{"compound": "rutile SnO₂", "space_group": "P4₂/mnm", "system": "Ir substituting for Sn (IrSn), charge +2, spin 1/2, about D2h symmetry, nucleus: O with 1 Ir at 1.95 Å and 2 Sn at 2.11 to 2.16 Å, 1.95 Å from the atom with the most spin, mean of 4 alike", "method": "DD-PBE0 on HSE06 geometries", "Fermi contact hyperfine coupling a_iso of ¹⁷O [MHz]": -10.8, "A_dip(¹⁷O) (A∥ = A_iso + 2A_dip) [MHz]": -18.6, "C_Q(¹⁷O) [MHz]": -5.02, "Voronoi atomic spin population ρ [electrons]": 0.109}
{"compound": "GaN(101̄0) (clean surface)", "system": "N atom (bonded to 2 C and Ti; one of 2 alike) of intact adsorbed Ti(NMe2)4, surface coverage 1.01 nm⁻²", "method": "HSE06 ΔSCF on r2SCAN+rVV10 geometries", "remark": "not checked against measurements; partly dissociated, with a bond stretched by over 18%", "N 1s binding energy shift relative to N bonded to 2 C and Ti in gas-phase TDMAT [eV]": 0.31}
{"compound": "cubic Y₂O₃", "system": "Fe substituting for Y (FeY), at the 8a Wyckoff position with 6 O nearest neighbours, average distance 2.28 Å", "method": "r2SCAN with HSE06 band edges", "remark": "less sure for a partly filled d or f shell; the host's gap may be too narrow; this method missed its lab check", "(2+/+) charge transition level above the VBM [eV]": 1.15, "(2+/+) charge transition level below the CBM [eV]": 4.50, "(+/0) charge transition level above the VBM [eV]": 1.45, "(+/0) charge transition level below the CBM [eV]": 4.20, "(0/-) charge transition level above the VBM [eV]": 3.64, "(0/-) charge transition level below the CBM [eV]": 2.02}
{"compound": "monoclinic ZrO₂(001) hydroxylated to 7.5 bridging OH/nm²", "system": "reaction O-Ta(NMe2)4* + H2O → O-Ta(NMe2)3(OH)* + HNMe2 (co-reactant's ligand exchange; following O-H* + Ta(NMe2)5 → O-Ta(NMe2)4* + HNMe2; the grafted Ta is bonded to two O of the surface), cell area 1.07 nm²", "method": "rev-vdW-DF2//r2SCAN+rVV10", "remark": "r2SCAN+rVV10 missed its lab check on barriers; a higher saddle may lie on the way; the barrier may be largely the molecule's release from another site; the saddle covers only a later part of the step", "activation energy from the adsorbed state [eV]": 0.78, "energy of the transition state with respect to the infinitely separated reactants [eV]": 0.15}
{"compound": "[Ru(C₆H₅N₃)(H₂O)₅]³⁺ + C₆H₅N₃ ⇌ [Ru(C₆H₅N₃)₂(H₂O)₄]³⁺ + H₂O in water", "system": "ligand, in any protonation state: benzotriazole", "method": "ωB97M-V/C-PCM//B3LYP-D4 with no outer waters", "remark": "the same calculation in ωB97M-V/SMD missed its lab check", "log₁₀ K_bind (25 °C)": 8.9}
{"compound": "reaction H2O2* → 2 OH* on Rh(111) precovered with 2.5 Me-amd per nm²", "system": "1.57 nm² cell, Me-amd: N,N'-dimethylacetamidinate", "method": "rev-vdW-DF2", "remark": "this method missed its lab check on clean surfaces' barriers", "activation barrier relative to the adsorbed reactant [eV]": 0.05, "reverse activation energy relative to the separately adsorbed products [eV]": 2.76}
{"compound": "Co(CH₂CHCH₂)(CO)₂ adsorbed on the Co/Si-terminated CoSi₂(110) surface", "method": "rev-vdW-DF2", "net QTAIM charge on the adsorbate [e]": -0.93, "change in work function due to adsorption of one adsorbate per 1.21 nm² [eV]": -0.12, "highest harmonic vibrational frequency of the adsorbate [cm^-1]": 3116}
{"compound": "Ge(111), with one H on each top Ge atom", "system": "etch step I(g) → I (on the site's own Ge), with none of the surface's bonds parted (the first reaction of I• near the Ge-Ge back bond of (*Ge)3GeI), 1.25 nm² cell", "method": "RPBE//r2SCAN+rVV10", "remark": "not checked against measurements; its electronic state is in doubt; the product is barely a minimum; without the halogen atom's spin-orbit coupling", "E(product) − E(separated reactants) [eV]": 0.13}
{"compound": "second transition state for cleavage of the Zr–O bond in the ZrO₂ cluster model Zr(OH)₃-OZr(OH)₃ by HF₂⁻ in water", "system": "3 further explicit waters, etchant at 1 mol/L, a path on which the metal first binds the new group; at this point: Zr-F forms", "method": "ωB97M-V/SMD//B3LYP-D4", "Wiberg bond index (WBI) for the Zr-O bond to the departing group": 0.43, "WBI(Zr–F, forming)": 0.11}
{"compound": "amorphous In-Ga-Zn oxide (In:Ga:Zn = 1:1:4)", "system": "O atom (neighbours Zn at 1.97 Å (which has 3 O), Ga at 1.97 Å (5 O), Zn at 2.03 Å (4 O), In at 2.19 Å (6 O); 2.66 Å from the defect) at an O vacancy with one H 3.4 Å away (charge -1; as H on metal; the missing O was bonded to 1 Ga and 2 Zn; the metals nearest to the vacant site are Zn at 1.6 Å, Zn at 1.7 Å, Zn at 2.1 Å, Zn at 2.2 Å and Zn at 3.3 Å)", "method": "r2SCAN meta-GGA", "remark": "not checked against measurements; a learned potential made the glass; it may ionize in a larger cell; metals trap two of the electrons, and in HSE06 such forms are almost never as stable as charge +1; includes a lasting rearrangement of the glass; without the cell's charged background, about 0.2 eV higher per unit of positive charge; with the core hole its sign may differ", "initial-state O 1s core-level binding energy shift relative to the O average in the defect-free film [eV]": 0.08, "initial-state O 1s core-level binding energy shift relative to the same atom in the defect-free structure [eV]": 0.41}
{"compound": "amorphous HfO2 on amorphous In2O3", "system": "O atom (bonded to 1 N at 1.22 Å and 1 In at 2.35 Å with an angle of 102°; bonded to the added N; 4.2 Å into the amorphous In2O3 from the interface) at an O vacancy with 2 N in place of 2 O beside it (charge +6; 1.3 Å into the amorphous In2O3 from the interface) in a stack", "method": "HSE06 hybrid DFT", "remark": "one small model of the interface; includes a wider rearrangement of the stack; an unsure alignment; atoms move off their sites", "net charge on O from ground-state IAO population analysis [e]": -0.26}
{"compound": "amorphous In-Ga-Zn oxide (In:Ga:Zn = 1:1:2)", "system": "O atom (bonded to 1 In, 1 Ga and 2 Zn; 3.30 Å from the defect) at an O vacancy (charge 0; the missing O was bonded to 1 Ga and 3 Zn; nearest metals Ga at 1.4 Å, Zn at 1.7 Å, Zn at 1.7 Å, Zn at 2.3 Å and Zn at 3.3 Å)", "method": "r2SCAN meta-GGA", "remark": "not checked against measurements; a learned potential made the glass; with the core hole its sign may differ", "initial-state O 1s core-level binding energy shift relative to the O average in the defect-free film [eV]": 0.56, "initial-state O 1s core-level binding energy shift relative to the same atom in the defect-free structure [eV]": 0.08}
{"compound": "perovskite SrZrO3 with 2 Hf for Zr in 8 formula units", "system": "one quasi-random cell, stress-free, space group P21/m, pseudocubic axes a ≤ b ≤ c", "method": "r2SCAN+rVV10", "remark": "not checked against measurements", "length of lattice vector a [Å]": 4.088, "b [Å]": 4.097, "unit-cell dimension c [Å]": 4.097, "cell volume divided by the number of formula units [Å^3]": 68.61, "average cation–anion–cation bond angle between linked octahedra [°]": 156.1, "largest absolute difference between a cell angle and 90° [°]": 0.4}
{"compound": "CH₃ on the (321) surface of molybdenum precovered with 9.0 CO species per nm²", "system": "supercell area of 1.11 nm²", "method": "rev-vdW-DF2", "remark": "the layer has a lower arrangement that the search missed; the search may have missed a lower arrangement of the layer", "minimum adsorbate–surface C–Mo distance [Å]": 2.31, "longest C–H bond in the adsorbed species [Å]": 1.12}
{"compound": "amorphous oxide of In and Ga in the atomic ratio 1:5", "system": "O atom (bonded to 1 In and 2 Ga; 2.08 Å from the defect) at an O vacancy (charge +2; the missing O was bonded to 3 Ga; nearest metals Ga at 1.9 Å, Ga at 1.9 Å, Ga at 2.0 Å, Ga at 3.5 Å and Ga at 3.6 Å)", "method": "HSE06 on r2SCAN geometries", "remark": "such values missed their lab check; a learned potential made the glass", "electric quadrupole coupling constant C_Q of the O-17 nucleus [MHz]": 6.24}
{"compound": "α-AlF₃(011̄2) at its sixfold-coordinated site", "system": "ligand transfer F* + BCl3 → Cl* + BFCl2, which hands Cl to a top Al atom (originally bonded to 6 F), 1.92 nm² supercell", "method": "RPBE//r2SCAN+rVV10", "remark": "not checked against measurements", "E_ads of the reactant prior to reaction (more negative = stronger binding) [eV]": 0.17, "energy of the separated products relative to the separated reactants [eV]": -0.12, "final-state energy before desorption, relative to the separated reactants [eV]": 0.22, "desorption energy of the volatile product [eV]": -0.35}
{"compound": "N substituting for O near the a-Al₂O₃/a-InGa₃Zn₂O₈ interface", "system": "0.2 Å deep in the a-InGa₃Zn₂O₈ layer measured from interface 1, bonded to 1 Al, 1 Ga and 1 Zn", "method": "HSE06 hybrid DFT", "remark": "one site in one model; a metastable level; the glass itself may hold the carrier; not converged with the cell's size; this method missed its lab check", "+1/0 trap level above the valence band edge of amorphous InGa₃Zn₂O₈ [eV]": 2.17, "E_CBM(a-InGa₃Zn₂O₈) − ε(+1/0) [eV]": 0.69, "+1/0 trap level above the valence band edge of amorphous Al₂O₃ [eV]": 1.91, "E_CBM(a-Al₂O₃) − ε(+1/0) [eV]": 3.53}
{"compound": "Pnma NiSi(010) ∥ bilayer graphene coincidence interface with Sb on an Si site", "system": "a single solute atom per 1.13 nm², 4:21 in-plane cell ratio, misoriented by 12.6°, graphene strained 2.4%/1%", "method": "rev-vdW-DF2", "remark": "not checked against measurements; an idealized interface, with no sites tried inside the graphene", "segregation energy at the most stable site, relative to a substitutional site in bulk NiSi (negative = favorable segregation) [eV]": -2.13}
{"compound": "hydroxylated (111) surface of MgO with a bridging OH coverage of 13.1 nm⁻²", "system": "C atom (bonded to 3 H and In; one of 3 alike) of intact adsorbed InMe3, surface coverage 1.09 nm⁻²", "method": "r2SCAN ΔSCF on r2SCAN+rVV10 geometries", "remark": "its lab check passed, but had no case like this", "C 1s core ionization energy (relative to the vacuum level of the surface with no adsorbate, calibrated using one experimental peak) [eV]": 286.90}
{"compound": "amorphous HfO2 with 6.7 OH per nm²", "system": "Hf atom (in C6H17HfN2O; bonded to O and 2 N, and to 3 O of the surface) of the adsorbed product of the step O-Hf(NEtMe)3* + H2O → O-Hf(NEtMe)2(OH)* + HNEtMe (earlier: Hf(NEtMe)4 binds at O-H and loses NEtMe as HNEtMe), coverage 0.84 per nm²", "method": "PBEsol ΔSCF on r2SCAN+rVV10 geometries", "remark": "its lab check passed, but had no case like this; one small patch, and a learned potential made the glass; its calibration, in a metal, may not carry over; the product may have lower forms; less sure for a transition metal in a compound", "Hf 4f7/2 core ionization energy (relative to the vacuum level of the surface with no adsorbate, calibrated using one experimental peak) [eV]": 19.58}
{"compound": "a free-standing (101) film of 6 cation layers cut from anatase (I41/amd) TiO2", "system": "2×1 cell, bare, doped with 1 Si for Ti per 39 Å² cell, dopants in the middle layers", "method": "one-shot HSE06 on r2SCAN+rVV10 orbitals and geometries", "remark": "not checked against measurements", "solution energy (taking up α-cristobalite and giving off rutile TiO2) [eV per Si]": 1.217}
{"compound": "metal–insulator–metal stack of o-Hf₀.₅Zr₀.₅O₂ and two W(001) contacts, enriched in oxygen by 6.0 atoms per nm²", "system": "Si on Zr's site (3.5 Å into the orthorhombic Hf0.5Zr0.5O2 from the electrode's outer plane that the polarization points towards; nearest its centre are Si at 0.0 Å, O at 1.6 Å and O at 1.6 Å) in a stack", "method": "PBEsol on r2SCAN geometries", "remark": "atoms' shifts narrowly missed their lab check; one small model of the interface; the stack has a lower, rebuilt form; atoms move off their sites", "defect-induced chemical shift of the oxygen 1s binding energy (initial state, one atom, lower-valued of 2 environments at 1.6 Å from the defect centre) [eV]": 0.43, "change in O 1s binding energy on introducing the defect (initial-state model, 2-atom average for the higher-valued of 2 kinds of site 1.6 Å from the defect centre) [eV]": 0.87, "change in initial-state O 1s binding energy caused by the defect at one atom 1.7 Å from its centre [eV]": 1.18, "change in initial-state O 1s binding energy caused by the defect at one atom 3.0 Å from its centre [eV]": -0.39, "change in initial-state Zr 3d binding energy caused by the defect at one atom 3.0 Å from its centre [eV]": 0.21, "defect-induced chemical shift of the hafnium 4f binding energy (initial state, one atom, lower-valued of 2 environments at 3.1 Å from the defect centre) [eV]": 0.25}
{"compound": "Si₃Ge:Tl (P-4m2, [Tl] = 7.5×10²⁰ cm⁻³, 2.08% of Si sites)", "system": "ordered alloy, charge-neutral dopants repeated periodically, Si_2Ge_2-coordinated site, cell at the pristine-host r2SCAN lattice, site symmetry mm2 (C2v), spin-orbit omitted", "method": "HSE06 on r2SCAN geometries", "remark": "not checked against measurements; another form is close in energy, and other methods may prefer it; the band is ill-defined at some k-points", "energy difference between the valence band edge and the Fermi level (E_v − E_F) [eV]": 0.215, "conduction band edge energy measured from the Fermi level [eV]": 0.932}
{"compound": "bare monoclinic WO3(001)", "system": "etch step *OH + *OH → *O + H2O(g) (H2O forming from OH and a neighbouring OH; once the site has reacted with 2 HF), 1.08 nm² cell", "method": "r2SCAN+rVV10", "remark": "not checked against measurements; a better way to the gas may need less; the initial surface may have a lower form", "E_a,overall (largest rise from any state to a later one, incl. desorption) [eV]": 2.24}
{"compound": "interstitially dissolved subsurface C in TiN(100)", "system": "C areal density 1.4 nm⁻², energetically preferred site in the top 2.15 Å of the solid", "method": "rev-vdW-DF2", "remark": "a host atom moved far off its site", "C vib. freq. (fixed host, min. of 3 modes) [cm^-1]": 315, "intermediate frequency among the three frozen-host vibrational modes of the carbon atom [cm^-1]": 467, "largest of the three carbon vibration frequencies in the rigid-lattice approximation [cm^-1]": 961}
{"compound": "tetragonal HfO₂:Sr,Ta (P42/nmc, 3.12% Sr and 6.25% Ta relative to all cations)", "system": "zero stress, one Hf₂₉Ta₂SrO₆₄ special quasirandom structure (SQS)", "method": "r2SCAN meta-GGA", "remark": "the same calculation in r2SCAN+rVV10 missed its lab check; the tetragonal cell is distorted, and is tetragonal only on average", "ε_r^S (static, mean)": 29.3, "minimum principal static dielectric constant (clamped, constant strain)": 23.7, "median principal value of the static relative permittivity tensor, constant strain": 31.1, "maximum principal value of the clamped static dielectric tensor (constant strain)": 33.2}
{"compound": "amorphous oxide of Ga and Zn in the atomic ratio 1:1", "system": "Ga atom (neighbours O at 1.82, 1.85 and 1.94 Å; H at 1.63 Å; nearest metal Ga at 2.92 Å; 1.63 Å from the defect) at an O vacancy holding two H (charge 0; as two H on metals; the missing O was bonded to 2 Ga and 1 Zn; nearest metals Ga at 1.8 Å, Zn at 2.0 Å, Zn at 3.0 Å, Zn at 3.1 Å and Ga at 3.2 Å)", "method": "r2SCAN ΔSCF", "remark": "not checked against measurements; a learned potential made the glass; includes a lasting rearrangement of the glass", "ΔE_B(Ga 2p) with respect to the pristine-film Ga average [eV]": 0.09}
{"compound": "alpha-Al₂O₃", "system": "Ga substituting for Al next to Cl substituting for O (GaAl–ClO), charge 0, spin 1/2, about C1 symmetry, nucleus: O with 3 Al at 1.81 to 1.90 Å and 1 Ga at 2.03 Å, 2.03 Å from the atom with the most spin", "method": "r2SCAN on HSE06 geometries", "remark": "this charge is never the stable one; the sign means little, as η is near 1", "C_Q(¹⁷O) [MHz]": -1.40}
{"compound": "hexagonal Re", "space_group": "P6₃/mmc", "system": "Pt diffusion by exchange with a vacancy, replacing rhenium, with a rhenium-site vacancy as its partner", "method": "r2SCAN meta-GGA", "remark": "this method missed its lab check on differences between solutes", "diffusion activation energy at the equilibrium vacancy concentration [eV]": 5.41, "extrinsic diffusion activation energy (fixed vacancy concentration) [eV]": 2.16}
{"compound": "4H-SiC", "space_group": "P6₃mc", "system": "interstitial O next to a vacant Si site (Oᵢ–Va_Si), hexagonal Si site, spin moment 1 μB in charge state +1 and 0 μB in charge state 0", "method": "HSE06 + one-dimensional multiphonon theory", "remark": "the same atoms are lower as another defect; the spin is unsure; may be a broken-symmetry spin state; the carrier changes its orbital on the way; such values missed their lab check badly, and real capture can be far faster", "direct multiphonon-emission cross section for valence-band hole capture at 300 K, q = 0 [cm²]": 1e-15, "direct multiphonon-emission cross section for valence-band hole capture at 150 K, q = 0 [cm²]": 1.4e-15, "direct multiphonon-emission cross section for valence-band hole capture at 450 K, q = 0 [cm²]": 8.8e-16, "direct multiphonon hole capture coefficient at 300 K for the defect in charge state 0 [cm³/s]": 9.2e-09, "E_a(σ_p) near 300 K, q = 0 before capture [eV]": -0.01}
{"compound": "amorphous oxide of In and Ga in the atomic ratio 2:1", "system": "O atom (bonded to 1 In and 2 Ga at 1.89 to 2.14 Å), quenched sample no. 5, free of defects", "method": "HSE06 on r2SCAN geometries", "remark": "such values missed their lab check; a learned potential made the glass", "electric quadrupole coupling constant C_Q of the O-17 nucleus [MHz]": 4.87}
{"compound": "gas-phase dissociative ionization e⁻ + BH(tBu)2 → B(tBu)2⁺ + H + 2 e⁻", "method": "r2SCAN-D4//ωB97X-D3(BJ)", "remark": "not checked against measurements", "thermochemical threshold at 0 K [eV]": 9.73}